Mo2VZrN4 (space group P2/m), ordered, space group P2/m, 67% unlike pairs; PET-OMAD-S (machine-learned potential); energy relative to the P2/m ordering with 44% unlike pairs: -9.043 meV per atom